Computed values

Crystal  Symmetry  System  Method  Remark  Result
Pb3S2Se  P4/mmm, No. 123  Pb-site Al (next to 5 S and 1 Se), 1/12 substitution  PBEsol  doubtful  substitutional energy -0.33 eV
BiIn3Se6  P21/m  Pb substituting for In (site 2 of 3), 1 in 12  r2SCAN+rVV10  doubtful: it includes the strain energy of another functional's geometry  substitutional energy 1.03 eV
MgIn2Po4  I-42m, No. 121  (101) surface plane, 11.4 Å thick film  LDA  doubtful: it includes the strain energy of another functional's geometry  γ_surf 0.40 J m-2
Si3Ge4  C2/m, No. 12  -  MACE-MPA-0 (machine-learned potential)  -  atomic volume 21.9 Å3/atom
CsRbTe3  Cmc21  (110) surface, 13.7 Å film  PBEsol  -  γ_surf 0.18 J m-2
full-Heusler Co2FeSi  -  Fe-site W, 1/8 substitution  LDA  -  mean density of states in a window of roughly ±0.4 eV centred on EF 1.222 states/eV per atom; net magnetic moment of the simulation cell (spin only) 36.79 μB; maximum spin magnetic moment on a single atom 2.576 μB
Ba8ZnGa2  C2/m, No. 12  (110) surface plane, 16.4 Å thick film  HSEsol  doubtful: it includes the strain energy of another functional's geometry  γ_surf 0.46 J m-2
Ti8CO4  P-4m2  N substituting for O (site 2 of 3), 1 in 8  OFR2  -  mean density of states in a window of roughly ±0.4 eV centred on EF 0.659 states/eV per atom
Ba2HgAsSb  P21/m, No. 11  -  PBEsol  -  lowest zone-centre optic mode frequency (negative when imaginary) 29.45 1/cm
Zr4RuN2  Cmcm, No. 63  Zr-site Sc (next to 2 N and 2 Ru), 1/16 substitution  HSE06  -  mean density of states in a window of roughly ±0.4 eV centred on EF 0.344 states/eV per atom
La2Ni3ZnSi4  P-4m2  neutral Si vacancy (site 3 of 3), 30-atom cell  HSE06  -  mean density of states in a window of roughly ±0.4 eV centred on EF 0.368 states/eV per atom
V3Mo3Si2  R32, No. 155  -  r²SCAN  -  atomic volume 13.6 Å3/atom